Simulation summary

| Formula | Space group | Functional | Remark | ΔE_f [eV/atom] |
|---|---|---|---|---|
| YbMg2SbBi | P3m1 | GGA-PBE | doubtful | -0.64 |
| GaIn5Te3Se3 | Cm, monoclinic | PET-OMat-S+D3(BJ) (machine-learned potential) | - | -0.38 |